Computed values

With DFT (PBEsol), we obtain for a sheet of InGaSe2 (+1.6% uniaxial strain along a shortest lattice vector) (remark: doubtful) an electron affinity of 4.60 eV.
Calculations on a nanosheet of HfZrS2Se2 (in-plane εxx = εyy = -1%) with HSE03 yield an electron affinity of 5.08 eV.
With DFT (PBE), we obtain for a nanosheet of Sc2Te3 (uniaxial Δa/a0 = -2%, with a the shortest lattice vector) an electron affinity of 4.74 eV.
With DFT-LDA, we obtain for a sheet of SnGeBi4Se8 (-1.2% biaxial strain in its plane) (remark: doubtful) an electron affinity of 5.50 eV.
With HSE06 hybrid DFT, we obtain for a nanosheet of In2SbCl (remark: doubtful) an electron affinity of 3.75 eV.
With r2SCAN meta-GGA, we obtain for a nanosheet of ZnTeMoO6 (using the CdTeMoO6 cell parameters) an electron affinity of 4.72 eV.
Calculations on a sheet of PbO (+0.75% biaxial strain in its plane) with r2SCAN+rVV10+SOC yield an electron affinity of 1.96 eV.
With DFT (PBE), we obtain for a sheet of WS2 an electron affinity of 3.90 eV.
Calculations on a nanosheet of HSnPSe3 with DFT-LDA yield an electron affinity of 4.15 eV.
With DFT (PBE), we obtain for a nanosheet of PbSe (remark: doubtful) an electron affinity of 4.50 eV.
Calculations on a nanosheet of ordered Hf0.8Zr0.2S2 with WC yield an electron affinity of 5.21 eV.
Calculations on a nanosheet of BiSbSeTe2 with DFT (PBEsol) (remark: doubtful) yield an electron affinity of 4.45 eV.
Calculations on a nanosheet of ZrSSe with HSEsol yield an electron affinity of 5.19 eV.
Calculations on a sheet of ScSb3Se2Te4 (+4.8% uniaxial strain in its plane, at right angles to a shortest lattice vector) with DFT (PBEsol) (remark: doubtful) yield an electron affinity of 4.32 eV.
With DFT (PBEsol), we obtain for a sheet of GeP (+2.25% biaxial strain in its plane) an electron affinity of 4.33 eV.
With DFT-LDA, we obtain for a nanosheet of LiBiBr4 (in-plane εxx = εyy = -0.5%) an electron affinity of 4.89 eV.